Calculated properties

molybdenum (Mo) [Im-3m, no. 229], cleavage fracture on a (110) plane decorated with S_Mo substitutional defects, Γ_S = 3.56 nm⁻² (1 per 4 primitive 2D cells), cell charge q = 0, cut between atomic planes spaced by 2.23 Å, post-cleavage state with S on the geometry-optimized surface / r²SCAN / Bader charge of S: -0.92 e / shortest S-Mo distance: 2.402 Å / height of S above the outermost host atom: 1.18 Å
2H-MoS2 [P63/mmc], vacancy of S, 2H polytype, at the measured lattice, charge 0, atom: S with 3 Mo at 2.36 Å, 3.2 Å from the defect / r²SCAN (remark: the vacancy's electrons may be shared out unevenly) / Bader charge of S (ground state): -0.65 e / change in the Bader charge of S (from the perfect crystal): -0.03 e
titanium nitride (TiN) [Fm-3m, no. 225], S bound to the Ti vacancy, S coordinated by 2 N / r²SCAN / Bader charge of S: 0.12 e / Bader volume of S: 12.8 Å³
adsorbate-free Ir (111) facet, S atom (bonded to H and C, and to Ir of the surface) of intact adsorbed MeSH, adsorption density 0.98 nm⁻² / r²SCAN on r²SCAN+rVV10 geometries / Bader charge of S (ground state): 0.15 e / Bader charge of S (with the core hole, counting its charge): -0.06 e / adsorbate's gain of Bader electrons with the core hole (which overstates the charge transfer): 0.67